Computed values

At the r2SCAN on HSE06 geometries level, a substitutional Cr impurity at the Ge site in rutile germanium(IV) oxide (charge +1, spin 1/2, about D2h symmetry, nucleus: Cr with 6 O at 1.84 to 1.88 Å, part of the defect and with the most spin) (remark: transition-metal guests' couplings missed their lab check; the orbital term is left out, and may be large; in a test radical the isotropic part was over 25% off the all-electron value) shows an axial ⁵³Cr hyperfine coupling b (A∥ = a + 2b) of 22.7 MHz.